Calculated properties

Calculations on wurtzite Al0.67Sc0.33N with Zn on 4.17% of the cation sites and Ti on 4.17% of the cation sites (stress-free, one quasi-random Al28Sc16Ti2Zn2N48 cell) with r²SCAN+rVV10 yield a volume per cation site of 23.26 Å3, an axial ratio of 1.524 and a mean u parameter of 0.3963.

With DD-PBE0 on HSE06 geometries, we obtain for a Zn monovacancy (V(Zn)) in monoclinic InGaZnO4 (IGZO) (No. 10) (Ga and Zn ordered in rows, charge -1, spin 1/2, about Cs symmetry, nucleus: Zn with 4 O at 1.96 to 2.02 Å, 4.39 Å from the atom with the most spin) (remark: this charge is never the stable one) a ⁶⁷Zn quadrupolar coupling constant CQ of 6.34 MHz and a net unpaired spin inside the atomic Voronoi polyhedron of 0.002 electrons.

With rev-vdW-DF2//r²SCAN+rVV10, we obtain for the reaction Ru(chd)(CO)3 → Ru(CO)3* + chd* (Ru(chd)(CO)3 = tricarbonyl(1,3-cyclohexadiene)ruthenium) on bare Mo(110) (1.12 nm² cell) (remark: not checked against measurements) a ΔE, separated reactants → adsorbed products, annealed surface of -5.50 eV.

Calculations on an Al adatom on the (100) surface of fcc Al (unreconstructed surface) with RPBE (remark: not checked against measurements) yield a formation energy relative to the bulk of 0.38 eV.

With HSE06-D3(BJ)//r²SCAN+rVV10, we obtain for the reaction O-H* + MoO2Cl2 → O-MoO2Cl* + HCl (first ligand exchange) on hydroxylated bixbyite In2O3(111) with 3.4 bridging OH/nm² (A = 1.78 nm² per surface cell) (remark: r2SCAN+rVV10 missed its lab check on barriers; a more strongly bound state lies off this path) an activation barrier relative to the adsorbed state of 0.72 eV and an Ea,overall incl. desorption (largest energy increase from any state to a later one) of 0.85 eV.

Calculations on an O atom (bonded to 2 In and 1 Zn; to 2 In and 2 Zn without the defect; 3.78 Å from the defect) at interstitial H (charge +1; as a hydroxyl; nearest metals Zn at 2.3 Å, Zn at 2.4 Å, Ga at 2.5 Å, In at 2.9 Å and In at 2.9 Å) in amorphous In-Ga-Zn-O (In:Ga:Zn = 2:1:3) with r²SCAN (remark: such values missed their lab check; a learned potential made the glass) yield a ¹⁷O NMR quadrupolar coupling parameter C_Q of 3.51 MHz and a ηQ of 0.21.

Calculations on a defect pair of a Si monovacancy and O in an interstitial position (V(Si)–O(i)) in 4H-silicon carbide (4H polytype, charge -1, spin 1/2, on the hexagonal site of Si, about Cs symmetry, nucleus: Si with 4 C at 1.82 to 1.89 Å, 1.82 Å from the atom with the most spin, mean of 2 alike) with PBEsol on HSE06 geometries yield a net unpaired spin inside the atomic Voronoi polyhedron of 0.015 electrons.

With PBEsol on r²SCAN geometries, we obtain for the γ-line for a rigid shift of 1/6[11-2] on the (111) plane of cubic GaSb (gallium antimonide) (No. 216) (glide set, hole-doped to 10×10²⁰ h⁺/cm³) (remark: not checked against measurements) an unstable stacking fault energy γ_usf with relaxation only normal to the slip plane of 866 mJ/m² and a γ-surface energy at the full slip vector, atoms relaxed only perpendicular to the slip plane of 40.3 mJ/m².

With r²SCAN on r²SCAN+rVV10 geometries, we obtain for an O atom (in OH; bonded to H, and to Si of the surface) of reacted SiMe3(OH) (split into C3H9Si (on Si) and OH (on Si)) on clean Si(100)-p(2×2) with buckled dimers (at a coverage of 0.85/nm²) (remark: other products may be lower) a ground-state q_Bader(O) of -1.43 e, a Bader charge on core-ionised O, counting the hole's positive charge of -0.88 e and an increase in the adsorbate's Bader electron population with the core hole (an overestimate of the charge transfer) of 0.13.

Calculations on an In atom (bonded to 6 O; 2.93 Å from the defect) at interstitial H (charge -1; as a hydroxyl; nearest metals In at 2.6 Å, In at 2.8 Å, In at 2.9 Å, Ga at 3.0 Å and In at 3.1 Å) in amorphous In-Ga-Zn oxide (In:Ga:Zn = 2:2:1) with LAK on r²SCAN geometries (remark: such values missed their lab check, which had only other elements; a learned potential made the glass; the structure isn't a minimum in HSE06; metals trap two of the electrons, and in HSE06 such forms are almost never as stable as charge +1; includes a lasting rearrangement of the glass) yield an indium-115 quadrupolar coupling C_Q of -275 MHz.

Calculations on substitutional N on the O site in amorphous In-Ga-O (In:Ga = 2:1) (at an O site with original bond lengths of 1.87 and 1.92 Å (Ga–O) and 2.24 Å (In–O), EF at the CBM, relative to ½N2 and ½O2) with DD-PBE0 (remark: a learned potential made the glass; not checked against measurements, and a related check on crystals missed; one site in one model; may include the glass's own relaxation) yield an energy of formation for charge state +1 of 4.90 eV and an energy of formation for charge state -1 of 3.71 eV.

With LAK on r²SCAN geometries, we obtain for an O atom (bonded to 1 In and 3 Zn; 2.68 Å from the defect) at an O vacancy (charge 0; the missing O was bonded to 1 In, 1 Ga and 2 Zn; nearest metals Ga at 1.7 Å, In at 1.9 Å, Zn at 2.4 Å, Zn at 2.9 Å and Zn at 2.9 Å) in amorphous In-Ga-Zn-O (In:Ga:Zn = 3:1:2) (remark: such values missed their lab check; a learned potential made the glass; includes a lasting rearrangement of the glass) a ¹⁷O NMR quadrupolar coupling parameter C_Q of -1.14 MHz.

With r²SCAN-D4/SMD//B3LYP-D4, we obtain for hydrolytic cleavage of the silicon–germanium bond of the SiGe model compound SiH2(GeH3)-GeH3 facilitated by aqueous H3PO4 (extra explicit H2O: 3, etchant: 1 mol/L, pathway: direct, no adduct) (remark: this method missed its lab check; the change with temperature is unreliable; ωB97M-V's barriers for Ge and SiGe are far above those from measured etch rates) a log10(k_Eyring/s⁻¹) per bond at 80 °C with 1 mol/L etchant of -8.1 and a log10(k_Eyring/s⁻¹) per bond at 160 °C with 1 mol/L etchant of -6.0.

Calculations on Co in an interstitial position (Co(i)) in Ge (germanium) (best-case growth conditions for incorporation, μ_Co = -0.25 eV with the elemental standard state as zero) with r²SCAN with HSE06 band edges (remark: an unsure finite-size correction; a lower state may be missing; not checked against measurements) yield a charge-state +1 formation energy (EF at the VB maximum) of 2.02 eV, a charge-state 0 formation energy (EF at the VB maximum) of 2.56 eV, a charge-state -1 formation energy (EF at the VB maximum) of 3.41 eV and a formation energy (EF = Eg/2) of 2.40 eV.

Calculations on the gas-phase dissociation GeMe3(OCH2CF3)⁻ → GeMe3⁻ + OCH2CF3 with ωB97M-V//ωB97X-D3(BJ) (remark: not checked against measurements; the ion is at best metastable; a dipole-bound anion wouldn't show in this basis) yield a 0 K dissociation energy of 2.22 eV.

Calculations on niobium tin carbide MAX phase with LAK (remark: not checked against measurements) yield a resistivity–mean free path product for transport along a, constant-λ approximation of 9.92 ×10⁻¹⁶ Ω m², a product of bulk resistivity and electron mean free path for current along c, with constant mean free path of 18.6 ×10⁻¹⁶ Ω m² and a ρλ averaged over directions at constant λ of 11.8 ×10⁻¹⁶ Ω m².

With r²SCAN-D4//ωB97X-D3(BJ), we obtain for the gas-phase ion-pair formation e⁻ + SnCl2I → SnCl2⁺ + I⁻ + e⁻ (remark: not checked against measurements) a thermochemical reaction threshold ΔE(0 K) of 7.76 eV.

Calculations on the aqueous cleavage of the Al-O bond of [Al(OH)(H2O)4-OH2]²⁺ by water (solvent exchange reaction in pure water, 3 more waters included explicitly) with LC-ωPBE-D3(BJ)/SMD//B3LYP-D4 (remark: this method missed its lab check; the change with temperature is unreliable; continuum solvation is poor at so high a charge; ωB97M-V's barriers on metals are below measured ones) yield a log10 of the reaction rate per bond in 1/s from the Eyring equation for pure water at 80 °C of 8.1 and a log10 of the reaction rate per bond in 1/s from the Eyring equation for pure water at 160 °C of 8.5.

With r²SCAN, we obtain for ZnO (P63mc) (wurtzite structure, in shear on (0001) along [1-100], other stresses relaxed) a minimum Zn–O distance at maximum stress among atoms that are neighbors in the unstrained crystal of 1.96 Å and a maximum Zn–O bond length at peak stress (bonds as defined in the unstrained crystal) of 2.04 Å.

Calculations on the aqueous conversion of [NbO(NH2OH)(OH)3(H2O)] (octahedral, singlet, ligand bound by 1 O on N, protonated at amine N) to [NbO(NH2O)(OH)2(H2O)2] (pentagonal bipyramidal, singlet, ligand bound by 1 O on N and 1 amine N) (balanced by liquid water; ligand, in any protonation state: hydroxylamine) with ωB97M-V/SMD//B3LYP-D4 with 12 explicit outer waters and a learned potential's vibrations (remark: not checked against measurements; unsure by about 10 kJ/mol) yield a ΔG°(25 °C) of 2.0 kJ mol⁻¹.

Calculations on the 180° domain wall on (010) in polar orthorhombic (Pca21) Hf0.5Zr0.5O2 (with the tetragonal pattern reversed and the polar layers in register, which is locally Pbca, cations ordered in planes that alternate along a) with HSE06 on r²SCAN+rVV10 geometries (remark: not checked against measurements) yield a computed band gap (of a single domain, on the supercell's k-mesh) of 5.7 eV, a computed band gap (with the walls, on the supercell's k-mesh) of 5.6 eV, a valence band maximum relative to that of a single domain of -0.01 eV and a conduction band edge relative to a single domain's of -0.12 eV.

With HSE06 ΔSCF on r²SCAN geometries, we obtain for an In atom (with a share of the trapped electrons; neighbours O at 2.08, 2.31, 2.38 and 2.38 Å; nearest metal Zn at 2.53 Å; 2.63 Å from the defect) at an O vacancy (charge 0; the missing O was bonded to 2 In and 2 Zn; nearest metals Zn at 1.7 Å, In at 2.2 Å, In at 2.6 Å, Zn at 3.0 Å and Ga at 3.1 Å) in amorphous In-Ga-Zn oxide (In:Ga:Zn = 1:1:2) (remark: not checked against measurements; a learned potential made the glass) an In 3d XPS binding energy shift vs. the mean over In atoms in the defect-free film of -0.53 eV.

With optB88-vdW//rev-vdW-DF2, we obtain for the reaction C2H2* → 2 CH* on Ni(111) (remark: the same calculation in rev-vdW-DF2 missed its lab check) a forward activation barrier from the adsorbed reactant of 1.07 eV and a saddle-point energy with respect to the gaseous reactant of -1.58 eV.

With PBE0-D3(BJ)/SMD//B3LYP-D4 with 12 explicit outer waters, we obtain for the acid dissociation [SnF2(OH)2(H2O)2] ⇌ [SnF2(OH)3(H2O)]⁻ + H⁺ in water (remark: the same calculation in ωB97M-V/SMD missed its lab check; the method's mean absolute error on like measurements is 2.2 log units) an acidity constant pK_a at 25 °C of 4.0.

Calculations on the gas-phase dissociative ionization e⁻ + InMeF2 → InMeF + F⁺ + 2 e⁻ with CCSD(T)//ωB97X-D3(BJ) (remark: not checked against measurements) yield a thermochemical reaction threshold ΔE(0 K) of 22.15 eV.

With HSE06 ΔSCF, we obtain for a Hf atom (bonded to 6 O at 2.03 to 2.18 Å; 6.1 Å into the amorphous HfSiO4 from the interface) in a stack of HfSiO4-on-silicon system with (001) substrate orientation (remark: atoms' shifts narrowly missed their lab check; one small model of the interface; a final state kept from drawing electrons into an empty level; the frozen core made Hf's shifts 21% too large in test molecules) a Hf 4f BE shift (reference: mean peak position inside the amorphous HfSiO4 film) of 0.36 eV.

Calculations on the aqueous hydrolysis of the silicon model compound Si(SiH3)(OH)2-SiH3 at the Si-Si bond (+3 explicit H2O, pure H2O, direct, no adduct) with PBE0-D3(BJ)/SMD//B3LYP-D4 (remark: this method missed its lab check) yield a G(reactant complex) − G(separated reactants) at 25 °C of 5.7 kJ mol⁻¹, a G(TS1) − G(separated reactants) for Si–O formation, Si–Si cleavage and H transfer at 25 °C of 82.9 kJ mol⁻¹, a G(intermediate) − G(separated reactants) at 25 °C (bond broken, new group on the center) of 70.3 kJ mol⁻¹, a relative Gibbs energy of TS2 (hydrogen transfer, 25 °C, separated reactants as zero) of 67.0 kJ mol⁻¹ and a relative free energy of the product complex (PC) at 25 °C, with the sum of the isolated reactants set to zero of -80.8 kJ mol⁻¹.

Calculations on an O atom (bonded to 2 In and 2 Ga; 3.99 Å from the defect) at interstitial H (charge -1; as H on metal; nearest metals Ga at 1.8 Å, In at 2.0 Å, Ga at 2.8 Å, Ga at 3.0 Å and Ga at 3.2 Å) in amorphous In-Ga-Zn-O (In:Ga:Zn = 2:3:1) with LAK on r²SCAN geometries (remark: such values missed their lab check; a learned potential made the glass; usually not the lowest form at this charge) yield a ¹⁷O NMR quadrupolar coupling parameter C_Q of 2.19 MHz.

With RPBE ΔSCF on r²SCAN+rVV10 geometries, we obtain for a W atom (in Cl4W; bonded to 4 Cl, and to 2 Ru and 2 Al of the surface) of reacted WCl6 (split into Cl4W (on Al and Ru) and 2 × Cl (on Al and Ru)) on bare RuAl(110) surface (at a coverage of 1.00/nm²) (remark: not checked against measurements; other products may be lower; less sure for a transition metal in a compound) a W 4f7/2 binding energy shift relative to W bonded to 6 Cl in gas-phase WCl6, with the work function of the adsorbate-free surface added of -5.52 eV.

Calculations on gaseous SiF(OMe)⁻ (doublet, anion of: fluoro(methoxo)silicon) with ωB97X-D3(BJ) (remark: the ion is at best metastable) yield a vibrational zero-point energy of 1.185 eV, a lowest harmonic vibrational frequency of 102 1/cm and a largest harmonic wavenumber of 3046 1/cm.

Calculations on the reaction [C4H9S]* + AlMe2(OiPr) → Me* + [C4H9S]AlMe(OiPr) (AlMe2(OiPr) = isopropoxodimethylaluminium) at a full inhibitor layer of butanethiol (bound by BuSH → C4H9S* + ½ H2; 5.7 per nm²) on clean Ru(0001) (supercell area 1.57 nm², p_gas = 10 Pa) with transition-state theory on optB88-vdW//r²SCAN+rVV10 (remark: not checked against measurements; from a constrained structure, not a true saddle; with estimated vibrations) yield an activation energy for reaction out of the adsorbed state from the Arrhenius equation at 250 °C of 2.32 eV, a log10[k(250 °C)/s⁻¹] for the adsorbed precursor state reacting of -11.3 and a log10 of the reaction probability at 250 °C of -24.4.

With r²SCAN, we obtain for the Σ11 (110) twist grain boundary in fcc Cu (remark: this method missed its lab check) a grain-boundary energy γGB of 0.944 J/m^2 and a Vxs/A of 0.31 Å.